According to SOGGA, In2Sc3P2N3 [C2/m, No. 12] (remark: doubtful: it includes the strain energy of another functional's geometry) has a ΔE_mix vs. C2/m In2Sc3N5 and C2/m In2Sc3P5 of 200.2 meV per atom.

According to DFT-HSE06, In2Sc3P3N2 [C2/m, No. 12] (remark: doubtful: it includes the strain energy of another functional's geometry) has a ΔE_mix vs. C2/m In2Sc3N5 and C2/m In2Sc3P5 of 190.6 meV per atom.